Q: What does GGA-PBEsol give for PdSi3P2 [P1]?
A: The volume is 16.9 A^3/atom.

Q: What does r²SCAN give for the (11-20) Ti2RhNiSb2 surface [R3m] (4.2 Å film)?
A: The valence band maximum below the vacuum level is 4.37 eV.

Q: What does r²SCAN+D3(BJ) give for a 2D form of Nb3SBr7 [P3m1] (3 layers)?
A: The average nearest-neighbor distance is 2.559 Å, the vertical distance between the top and bottom atoms is 16.14 Å and the average interlayer distance d is 6.352 Å.

Task: estimate the BLYP result for the (110) Zr2Ti2CrN5 surface [I4/mmm] (6.6 Å film).
Answer: density of electronic states g(E) within roughly 0.2 eV on either side of the Fermi level 0.337 states/eV per atom, near-E_F spin polarization -2.19 % and max. atomic spin moment m_s 3.210 Bohr magnetons

Q: What does BEEF-vdW give for Sb at the Ge position in ordered Mg2Si0.25Ge0.75 [Pm-3m] (1 in 6)?
A: The substitutional energy is 0.24 eV.

Task: estimate the r²SCAN-L result for Ga2S2Se [I41md].
Answer: E_f -0.75 eV/atom

Task: estimate the r²SCAN+rVV10 result for ordered MoSe0.75Te1.25 [Pm].
Answer: E_f -0.45 eV/atom

Task: estimate the GGA-PBEsol result for SrPbSn2O6 [I-42m].
Answer: mean high-frequency relative permittivity 5.371 and orientationally averaged refractive index in the long-wavelength limit 2.317

Q: What does r²SCAN+rVV10 give for Si substituting for Sn in D019 Fe3Sn [P63/mmc] (16.7% Si)?
A: The density of electronic states g(E) within roughly 0.4 eV on either side of the Fermi level is 0.539 states/eV per atom, the near-E_F spin polarization is -30.62 %, the total spin magnetic moment of the cell is 46.97 Bohr magnetons and the max. atomic spin moment m_s is 2.758 Bohr magnetons.

Task: estimate the SCAN result for the (001) BaAg2HfSe4 surface [I222] (12.8 Å film).
Answer: E_vac − E_CBM 3.75 eV

Q: What does PBEsol+DMFT give for the (001) HfZr2Cr2N5 surface [C2/m] (9.8 Å film)?
A: The calculated bandgap energy is 0.00 eV.

Q: What does r²SCAN give for the (10-10) CaNi2 surface [P63/mmc] (13.0 Å film)?
A: The density of electronic states g(E) within roughly 0.2 eV on either side of the Fermi level is 1.071 states/eV per atom.

Q: What does r²SCAN give for Hf at the Ca position in CaMgSb [I4/mmm] (1 in 18)?
A: The density of electronic states g(E) within roughly 0.4 eV on either side of the Fermi level is 0.211 states/eV per atom.

Task: estimate the r²SCAN result for the (110) PdCrO4 surface [I41md] (6.7 Å film).
Answer: E_vac − E_CBM 6.50 eV

Task: estimate the r²SCAN+rVV10 result for the (10-10) Ru3Ir2Co surface [P-3m1] (4.6 Å film) (remark: doubtful: it includes the strain energy of another functional's geometry).
Answer: surface energy γ 3.30 J/m^2

Q: What does HISS give for the (001) NaGaAs surface [C2/m] (7.1 Å film) (remark: doubtful: it includes the strain energy of another functional's geometry)?
A: The surface energy γ is 0.23 J/m^2.